DFT results

Formula & Space group & Case & Theory & Remark & Maximum S²σ/τ at 300 K [×10¹⁰ W/(m K² s)] & Maximum S²σ/τ at 600 K [×10¹⁰ W/(m K² s)] & Maximum S²σ/τ at 900 K [×10¹⁰ W/(m K² s)] \\
\hline
Ag3BiCd2O6 & C2/m & holes & r2SCAN + spin-orbit coupling & The undoped crystal's own electrons and holes change the coefficient by 10 μV/K or more up to 10²¹ per cm³ at 300 K, up to 10²¹ at 600 K and up to 10²¹ at 900 K, and the second set's often at heavier doping and lower temperature too. Those values, of which some even have their sign reversed, hang on the overlap, and on giving electrons and holes the same relaxation time. r2SCAN can close a real gap. HSE06 gives these bands a gap of 0.76 eV & 30 & 44 & 40 \\